Simulation summary

Formula, Space group, System, Method, Result
α-titanium trichloride, -, "2D form, 3 layers thick", PBE+D3(BJ), mean distance to the nearest neighbour 2.412 Å; height between the outermost atoms 14.59 Å; mean spacing of the layers 5.886 Å
tetragonal scandium trialuminide (ScAl3), P4/mmm, "Ge_{Al} defect (site 1 of 2), 4.17% Ge-doped, under -1.5% (001) epitaxial strain", RPBE, density of states within about 0.4 eV of the Fermi level 0.343 states/eV per atom